DFT results

Si(110) with a full layer of H, one on each top Si atom, etch step I(g) → I (on its neighbour Si), with the surface's Si-Si parted (the first reaction of I• near the Si-Si chain bond of (*Si)(*SiH)2SiI), cell area 1.25 nm²
functional: HSE06-D3(BJ)//r²SCAN+rVV10 with a CCSD(T) cluster correction
remark: this method missed its lab check on barriers; a barrierless path may exist; another bond may react more easily; semilocal DFT tends to lower or remove radicals' barriers
activation barrier (from the adsorbed state): 0.31 eV
reverse barrier: 0.28 eV

amorphous SiO2 with 4.1 OH per 100 Å² of surface, reaction OH* + tBuCOOH → O2CtBu* + H2O (tBuCOOH = pivalic acid), supercell area of 1.45 nm²
functional: optB88-vdW//r²SCAN+rVV10
remark: r2SCAN+rVV10 missed its lab check on barriers; one patch of a glass that a learned potential made; the saddle covers only part of the step; the slab has a lower form
activation barrier (from the adsorbed state): 1.25 eV
transition-state energy (relative to the separated reactants): -0.22 eV

Si0.5Ge0.5(100)-(2×1), with one H on each dimer atom, etch step (*Ge)2(*GeH)Si(OH) + H2O(g) → (*Ge)(*GeH)Si(OH)2 + *GeH (H2O breaking the Si-Ge back bond), at the Si that starts bonded to O at 1.66, Ge at 2.39, Ge at 2.39 and Ge at 2.46 Å, whose 2.39 Å bond breaks, 1.22 nm² cell
functional: RPBE//r²SCAN+rVV10
remark: r2SCAN+rVV10 missed its lab check on barriers; one random arrangement of the alloy
activation barrier (from the adsorbed state): 1.54 eV
transition-state energy (relative to the separated reactants): 1.38 eV
reverse barrier: 1.25 eV

bare Ta(110), etch step ClF3(g) → Cl (on 3 Ta) + 3 F (each on 3 Ta) (ClF3 breaking its Cl-F bond), 1.23 nm² cell
functional: r²SCAN+rVV10
remark: not checked against measurements; no saddle was found
activation barrier (from the start of the path): 0.00 eV

bare W(110), reaction C5H14NSi* + NH3 → SiMe3(NMe2) + NH2* at a full inhibitor layer of (dimethylamino)trimethylsilane (bound by SiMe3(NMe2) → SiC5H14N* + ½ H2; 2.0 per nm²), 1.48 nm² cell
functional: optB88-vdW//r²SCAN+rVV10
remark: r2SCAN+rVV10 missed its lab check on layers' densities and losses; includes a rearrangement of the surface
activation barrier (from the adsorbed state): 1.21 eV

bare amorphous HfO2, etch step *HfF3 + HF(g) → *HfF3-F + H (on 1 O) (HF splitting its H-F bond; once the site has reacted with 3 HF), 1.19 nm² cell
functional: r²SCAN+rVV10
remark: not checked against measurements; a higher saddle may lie on the way; a lower path may exist; one patch of a glass that a learned potential made
activation barrier (from the adsorbed state): 1.44 eV
transition-state energy (relative to the separated reactants): 0.14 eV

bare β-Si3N4(0001), etch step CH2F2(g) → CH2F (on 1 N) + F (on 1 Si) (CH2F2 breaking its C-F bond), 1.50 nm² cell
functional: rev-vdW-DF2//r²SCAN+rVV10
remark: not checked against measurements; the surface is metastable, as it has a lower form
activation barrier (from the adsorbed state): 0.21 eV
transition-state energy (relative to the separated reactants): -0.72 eV
reverse barrier: 2.49 eV

pristine (100) surface of TiN, reaction [C4H9S]* + Ru(dmbd)(CO)3 → [C4H9S]Ru(dmbd)(CO)2* + CO (Ru(dmbd)(CO)3 = tricarbonyl(2,3-dimethylbutadiene)ruthenium) at a full inhibitor layer of butanethiol (bound by BuSH → C4H9S* + ½ H2; 5.6 per nm²), supercell area of 1.78 nm²
functional: optB88-vdW//r²SCAN+rVV10
remark: not checked against measurements; from a constrained structure, not a true saddle; its electronic state is in doubt; the reference layer relaxed to a lower form
activation barrier (from the adsorbed state): 5.26 eV

amorphous Ta2O5 with 4.7 OH per 100 Å² of surface, reaction C5H13O3Si* + H2O → C5H14O3Si + OH* at a full inhibitor layer of trimethoxy(propyl)silane (bound by Si(nPr)(OMe)3 + H* → SiC5H13O2* + CH4O; 1.6 per nm²), supercell area of 1.27 nm²
functional: r²SCAN+rVV10
remark: this method missed its lab check on layers' densities and losses; one patch of a glass that a learned potential made; the slab has a lower form
activation barrier (from the adsorbed state): 1.10 eV
transition-state energy (relative to the separated reactants): 0.55 eV
reaction energy (from the separated reactants to the adsorbed products): -0.03 eV
reaction energy (from the separated reactants to the separated products): 1.46 eV
desorption energy of the gaseous product: 1.49 eV

clean p(2×2)-reconstructed Ge(100) surface with asymmetric dimers, reaction SiH3Me → SiH2Me* + H* (SiH3Me = methylsilane), supercell area of 1.28 nm²
functional: r²SCAN+rVV10
remark: this method missed its lab check on barriers; a lower path may exist
activation barrier (from the adsorbed state): 0.61 eV
transition-state energy (relative to the separated reactants): 0.09 eV